Q: What does DFT (PBEsol) give for monoclinic Cr4Co3IrC2 (Cm) (remark: doubtful)?
A: The magnetization M is 0.23 μ_B/atom.

Task: estimate the SCAN+rVV10 result for a (100) slab of tetragonal Pb3SeTe2 (P4/nmm) (t_film = 11.3 Å) (remark: doubtful: it includes the strain energy of another functional's geometry).
Answer: specific surface energy 0.39 J m⁻²

Q: What does mBJ give for orthorhombic SrAl2S2Se2 (Cccm)?
A: The harmonic mean of the directional hole effective masses is 0.914 m0.

Q: What does r2SCAN meta-GGA give for Ag3ZnAl6 (P-3m1)?
A: The lowest q = 0 optical phonon frequency ν_opt (minus sign if imaginary) is 28.37 cm-1.

Q: What does PET-OMAD-S (machine-learned potential) give for N substituting for P (site 1 of 2) in B7P2As3Sb2 (R3m) (1 in 6)?
A: The substitutional energy is 1.93 eV.

Task: estimate the HSE06 hybrid DFT result for a neutral iridium-on-aluminum antisite (next to 8 Rh) in tetragonal IrRh2Al3 (P4/mmm) (24-atom host supercell).
Answer: average DOS within approximately ±0.4 eV of the Fermi level 0.287 states/eV per atom

Task: estimate the PET-OMAD-S (machine-learned potential) result for V4C2PS (P-6m2).
Answer: ΔE_f -0.84 eV atom⁻¹

Q: What does r2SCAN meta-GGA give for antimony on the tin site (8-fold site) in orthorhombic La2Rh4AgSn3 (C222) (substituted fraction x = 1/9)?
A: The average DOS within approximately ±0.4 eV of the Fermi level is 0.567 states/eV per atom.

Task: estimate the BEEF-vdW result for BaSr4Zn (P4/mmm).
Answer: average DOS within approximately ±0.4 eV of the Fermi level 1.241 states/eV per atom

Q: What does r2SCAN meta-GGA give for orthorhombic Zn2SiGeAs4 (Ama2)?
A: The computed bandgap energy is 0.00 eV.

Task: estimate the r2SCAN meta-GGA result for Sc6BiSb2Se3 (C2/m).
Answer: ρ 5.748 g/cm³, mean nearest-neighbor separation 2.797 Å, lattice parameter a 6.946 Å, b 12.03 Å, c lattice constant 7.023 Å and ∠(a, c) of the conventional cell 109.3 degrees

Q: What does r2SCAN+SOC give for arsenic on the aluminum site in trigonal Co2AlSi2 (P-3m1) (substituted fraction x = 1/6)?
A: The average DOS within approximately ±0.4 eV of the Fermi level is 0.255 states/eV per atom.

Q: What does DFT (PBEsol) give for orthorhombic BaLu2NiO5 (Immm)?
A: The magnetization M is 0.13 μ_B/atom.

Q: What does HSE06 hybrid DFT give for a neutral Ru vacancy in RuCu2Al3 (P4/mmm) (24-atom cell) (remark: doubtful)?
A: The average DOS within approximately ±0.4 eV of the Fermi level is 0.225 states/eV per atom.

Task: estimate the PBEsol+D3 result for tetragonal ordered Ba0.5Sr0.5Po (P4/mmm).
Answer: atomic volume 40.5 A^3/atom

Task: estimate the HSE06 hybrid DFT result for a neutral Te-on-Zr antisite in Zr2N2Te (P-3m1) (30-atom cell, from the pure elements) (remark: doubtful: it includes the strain energy of another functional's geometry).
Answer: defect formation energy 6.84 eV